{"compound": "Mg3SbP", "space_group": "No. 185", "method": "HSE06+D3", "volume [Å^3/atom]": 24.1}